r2SCAN meta-GGA run on Si(100)-2×1 fully covered by Cl-Si-Si-Cl dimers, one impact of a neutral 35 eV Ar atom, incident along the normal, aimed at a point 0.1 Å from the highest Si atom, on a line that passes 0.75 Å from Cl 1.9 Å above the top and 0.10 Å from Si at the top, slab at 0 K (remark: not checked against measurements; one trajectory, not a mean) finished: permanent energy change of the relaxed substrate and any sputtered or scattered species at rest, referenced to the unbombarded substrate and free projectile = 4.81 eV
r2SCAN meta-GGA run on rearranged form of amorphous SiO2 with F, one impact of a neutral 50 eV Ar atom, incident along the normal, aimed at a point 0.1 Å from the middle of the widest gap between the top atoms, on a line that passes 1.84 Å from F 0.5 Å below the top and 1.56 Å from O 1.2 Å below the top, slab at 0 K (remark: not checked against measurements; a longer run might end differently; one trajectory, not a mean; a learned potential made the glass) finished: lasting energy change (of the relaxed slab holding the Ar and whatever left it, at rest, over the untouched slab and the free projectile) = 3.89 eV
RPBE on r2SCAN geometries run on clean W(100), one impact of a neutral 25 eV He atom, incident along the normal, on a line that passes 1.46 Å from W at the top and 1.59 Å from W at the top, slab at 0 K (remark: not checked against measurements; one trajectory, not a mean; too near zero to tell its sign) finished: permanent energy change of the relaxed substrate and any sputtered or scattered species at rest, referenced to the unbombarded substrate and free projectile = 0.01 eV
r2SCAN+rVV10 on r2SCAN geometries run on chlorinated monoclinic HfO2(-111), with 2.3 terminal Cl and 6.9 bridging Cl per nm², one impact of a neutral 25 eV Ar atom, incident along the normal, aimed at a point 0.1 Å from the highest atom, which is Cl, on a line that passes 0.07 Å from Cl 2.1 Å above the top and 0.70 Å from Hf 0.2 Å below the top, slab at 0 K (remark: not checked against measurements; one trajectory, not a mean) finished: permanent energy change of the relaxed substrate and any sputtered or scattered species at rest, referenced to the unbombarded substrate and free projectile = 1.85 eV